DFT results

1. silicon, carbon at a substitutional site paired with an interstitial chromium atom, charge 0, spin 2, about Cs symmetry, nucleus: Cr with 1 C at 2.08 Å and 8 Si at 2.39 to 2.95 Å, part of the defect and with the most spin: r2SCAN on HSE06 geometries Voronoi spin population of the atom 3.469 electrons
2. B grain-boundary diffusion in the Σ = 11 (113)[1-10] symmetric tilt GB of FCC Rh: DFT-r2SCAN (remark: this method missed its lab check) energy difference between substitutional B and the most stable state of B there 1.59 eV, energy of interstitial B above the most favourable B configuration there 0.00 eV
3. gallium nitride, interstitial molybdenum atom, energetically preferred configuration in each charge state: DFT-r2SCAN (remark: not checked against measurements) Ω_rel for q = +3 with E_F at the valence-band maximum 20.0 Å^3, relaxation volume in charge state +3 with the Fermi level at the conduction band minimum 37.2 Å^3, ∂E^f/∂ε_biax, (001) plane, tensile ε > 0, q = +3, E_F = VBM -498 meV/%, minimum ∂E_form/∂ε over orientations, uniaxial tension along [100] with lateral relaxation, charge state +3, Fermi level at E_v -177 meV/%, upper limit over orientations of the formation energy vs. tensile strain slope, uniaxial stress along [100], charge +3, Fermi energy at the valence band edge -164 meV/%
4. interstitial H in non-crystalline Ga2O3, simulation cell of 180 atoms, sample ID 6: HISS (remark: a learned potential made the glass; the activation energy is too high, to judge by measurements; the highest saddle's energy is only estimated) macroscopic migration barrier, highest saddle on the easiest long-range path minus deepest-site energy, q = +1 1.75 eV
5. La2Zn5Sn in Cmcm, DFT-r2SCAN optimised structure, a_0 < c_0 < b_0: DFT-PBEsol mean Fermi velocity v_F 3.80 ×10⁵ m/s
6. reaction Ru(tmm)* + O* → Ru(CH2C(CH)CH2)* + OH* on Ru(10-11), tmm: trimethylenemethane: rev-vdW-DF2 (remark: this method puts whole depositions too far uphill) ΔE_rxn (species adsorbed separately) 0.32 eV
7. gaseous RhCl2(OH)⁻, doublet, anion of: dichloro(hydroxo)rhodium: ωB97X-D3(BJ) ZPVE 0.430 eV, ω_min (harmonic) 97 cm-1, highest harmonic frequency 3813 cm-1
8. pristine NiAl(110), surface Ni atom (bonded to 6 Al and 4 Ni, and to O of the adsorbate; 0.2 Å below the adsorbate-free surface's top heavy atom) beside reacted N2O (split into N2 (on Ni) and O (on Al and Ni)), θ = 1.08 nm⁻²: r2SCAN+rVV10 (remark: other products may be lower) shortest Ni–Al bond length 2.40 Å, distance from Ni to its farthest bonded Al neighbor 2.59 Å, min. Ni-Ni bond distance 2.68 Å, longest Ni–Ni bond 2.91 Å, Ni(surface)-O(adsorbate) bond distance 1.98 Å
9. interstitial H near the interface of amorphous HfO2 on amorphous InGaZn4O7, 0.5 Å into the amorphous InGaZn4O7 from interface 2, bonded to 1 O at charge +1, bonded to 2 Zn at charge -1: DFT-HSE06 (remark: one site in one model) net magnetic moment (spin only) in charge state +1 0.00 μ_B, nearest-neighbour distance of the H atom (H–O), q = +1 0.963 Å, IAO partial charge on H (charge state +1) 0.38 e
10. CH2CHC/C54-TiSi2(131) (Si/Ti-terminated, axis convention a < b < c): rev-vdW-DF2 net adsorbate charge (Bader partitioning of the electron density) -1.54 e, ΔΦ upon adsorption (1 adsorbate per 1.11 nm²) -0.03 eV, largest harmonic frequency of the adsorbed species 3124 cm-1
11. gas-phase reaction GaH2(hmds) → GaH + SiMe3(NHSiMe3), hmds: bis(trimethylsilyl)amido: CCSD(T)//PBE0-D3(BJ) (remark: not checked against measurements) reaction enthalpy ΔH_r at T = 298 K 114.5 kJ/mol
12. P42/nmc tetragonal Hf0.5Zr0.5O2, Er on 6.25% of cation sites, compensating O vacancies on 1.56% of O sites, 0% biaxial strain relative to the polar phase's (001) plane, lowest-energy orientation for this phase, one Hf15Zr15Er2O63 SQS cell: DFT-r2SCAN (remark: not checked against measurements; the tetragonal cell is distorted, and is tetragonal only on average) average high-frequency dielectric constant ε_∞ 4.80
13. one Zn atom on a free-standing pristine MoSe2 monolayer with the trigonal prismatic 1H structure, at the top of the penetration barrier: r2SCAN+rVV10 structural deformation energy of the sheet 5.25 eV
14. gaseous V(O)H3, name: trihydridooxovanadium: binary-encounter-Bethe (BEB) theory on Hartree-Fock orbitals with an ωB97M-V threshold (remark: not checked against measurements; Hartree-Fock's electronic state may differ from DFT's) total electron ionization cross section at 100 eV 5.91 Å², total electron ionization cross section at 200 eV 4.93 Å², total electron ionization cross section at 500 eV 3.04 Å², total electron ionization cross section at 1000 eV 1.88 Å²
15. zinc selenide in F-43m, Mn replacing Zn at the coherent twin interface with (111) twin plane, ortho-twin, in the 0 charge state: DFT-r2SCAN manganese Bader net charge at the nearest site to the fault plane 1.13 e, nearest-neighbor distance of Mn on the site nearest the fault plane 2.518 Å, Bader charge on Mn in the bulk-like region far from the fault 1.13 e, d_NN(Mn) far from the fault 2.516 Å, relaxation volume far from the fault 4.9 Å^3
16. parallel-plate capacitor of wurtzite-type Al0.67Sc0.33N(0001) with both Al(111) plates grounded, 8 cation planes thick, ordered alloy with zigzag chains of the rarer cation, fcc Al strained to fit the film, abrupt single-domain model, with 1/3 O added for each outermost cation at its top interface, polarized toward the top interface, at the interface that the polarization points toward: r2SCAN+rVV10 (remark: not checked against measurements; an electrode reconstructed) maximum height of the film's O atoms above its outermost cation plane 1.83 Å
17. complexation equilibrium [VF(H2O)5]²⁺ + F⁻ ⇌ [VF2(H2O)4]⁺ + H2O in water: PBE0-D3(BJ)/SMD//B3LYP-D4 with no outer waters (remark: the same calculation in ωB97M-V/SMD missed its lab check; the method's mean absolute error on like measurements is 8.8 log units) log₁₀ K_bind (25 °C) 21.8
18. Si0.75Ge0.25(001)-(2×1) with H background coverage around the reaction site, fully strained to Si (−1.0%), reaction SiH2Cl2(g) → SiH2Cl* + Cl* (dissociative adsorption) at the two atoms of one dimer (bare Si and bare Si), surface supercell of 2.36 nm²: RPBE//r2SCAN+rVV10 (remark: r2SCAN+rVV10 missed its lab check on barriers; one random arrangement of the alloy) ΔE‡ (from the adsorbed state) 0.10 eV, apparent activation energy (TS relative to the separated reactants) 0.23 eV, energy barrier of the reverse step 1.84 eV, overall energy barrier (largest rise from any state to a later one) 0.23 eV
19. gas-phase reaction MoCl5 + HOSiH2OSiH2OH → Mo(OSiH2OSiH2OH)Cl4 + HCl, second reactant: a molecular model of a pair of neighbouring silanols; surface modeled: silica: ωB97X-D3(BJ) length of the new hydrogen–chlorine bond in the second reaction product 1.28 Å, Mayer's bond order for the new hydrogen-chlorine bond in the second-listed product 0.99
20. gallium arsenide, phosphorus diffusing interstitially, path: the lowest for long-range travel, charge +1: DFT-r2SCAN (remark: a rival form or path lies close; this method missed its lab check) lowest eigenvalue of the saddle-point elastic dipole tensor relative to the orientation-averaged ground state (positive for lattice expansion) -6.3 eV, second-largest eigenvalue of the migration dipole tensor P_sad − ⟨P_gs⟩, ground state averaged over its orientations, positive sign for dilation 0.4 eV, highest principal value of the activation elastic dipole tensor (saddle point minus orientation-averaged ground state, positive for expansion) 5.3 eV
21. tetragonal (P42/nmc) HfO2 with Lu on 6.25% of the cation sites and Ta on 6.25% of the cation sites, stress-free, one quasi-random Hf28Lu2Ta2O64 cell: HSE06 on r2SCAN+rVV10 geometries (remark: not checked against measurements; the tetragonal cell is distorted, and is tetragonal only on average) theoretical bandgap (counting any defect levels) 5.5 eV
22. electron-impact cracking of TiF3(NH3) gas to TiF3⁺ + NH3 + 2e⁻: B2GP-PLYP-D3(BJ)//ωB97X-D3(BJ) (remark: not checked against measurements) thermochemical onset at 0 K 10.40 eV
23. S + Sr system (two neutral atoms in free space), lowest-energy state found, classical scattering from the repulsive branch, as a function of c.m. collision energy: scalar-relativistic PBE0 (remark: not checked against measurements) momentum-transfer cross section at 100 eV 4.09 Å², momentum-transfer cross section at 300 eV 2.40 Å², momentum-transfer cross section at 1000 eV 1.14 Å², momentum-transfer cross section at 3000 eV 0.541 Å²
24. amorphous In-Ga-Zn oxide (In:Ga:Zn = 2:2:1), O atom (of a hydroxyl; neighbours Ga at 1.97 Å (which has 5 O), Zn at 2.08 Å (4 O), In at 2.32 Å (3 O); H at 0.987 Å; 0.99 Å from the defect) at interstitial H (charge -1; as a hydroxyl; nearest metals Ga at 2.4 Å, Zn at 2.4 Å, Ga at 2.6 Å, In at 2.8 Å and Zn at 2.9 Å): LAK ΔSCF on r2SCAN geometries (remark: a learned potential made the glass; it may ionize in a larger cell; metals trap two of the electrons, and in HSE06 such forms are almost never as stable as charge +1; without the cell's charged background, about 0.2 eV higher per unit of positive charge) O 1s core-level binding energy shift relative to the O average in the defect-free film 1.79 eV